## SbN9 (R-3), at 6 GPa
G0W0+BSE results
index of refraction at 589 nm (excitons included): 2.298